First-principles data

RPBE//rev-vdW-DF2 predicts that the reaction Al(CH3)3* → Al(CH3)2* + CH3* on Ru(0001) precovered with 5.9 CH3 per nm² (1.02 nm² cell) (remark: the layer rearranges into a higher form than its reference, and a lower one may exist) has a transition-state energy referenced to the vapor-phase reactant of 0.91 eV. rev-vdW-DF2 predicts that the decomposition of surface-bound MoCl4 to surface-bound MoCl3 and Cl on Mo(110) with 5.3 coadsorbed H atoms per nm² (lateral cell area: 1.12 nm²) (remark: this method missed its lab check on clean surfaces' barriers; the barrier may be too low, as DFT didn't follow the whole path) has a transition-state energy referenced to the vapor-phase reactant of -5.43 eV and a transition-state energy relative to that on the clean surface, both referenced to the gas phase of 0.14 eV. optB88-vdW//rev-vdW-DF2 gives the decomposition of surface-bound Si2H6 to surface-bound SiH3SiH2 and H on Rh(111) with 6.0 coadsorbed Cl atoms per nm² (lateral cell area: 1.01 nm²) (remark: the same calculation in rev-vdW-DF2 missed its lab check on clean surfaces' barriers; the saddle has no imaginary mode on a rigid slab; the saddle is mainly another motion than the bond's breaking) a transition-state energy referenced to the vapor-phase reactant of -0.42 eV.